At the DFT-r2SCAN level, the Ni_i–C_Si pair in diamond cubic silicon (No. 227) (charge 0, Cs symmetry, local vibrational mode: the highest of 3 found about its light atoms) (remark: further local modes may be missing) shows a mode frequency (harmonic) of 614 cm^-1, a harmonic vibrational frequency (64-site supercell, single k-point) of 609 cm^-1 and a harmonic vibrational wavenumber after ¹²C → ¹³C isotopic substitution of the defect's C of 594 cm^-1.